* near-interface O vacancy in polar-face SiO2/4H-SiC interface model 3, 1.1 Å into the amorphous SiO2 from interface 1, the Si face (0001) of 4H-SiC against SiO2, site bonded to 2 Si: HISS (remark: one site in one model; the same calculation in HSE06 missed its lab check) ε(+2/0) − E_VBM, 4H-SiC 1.02 eV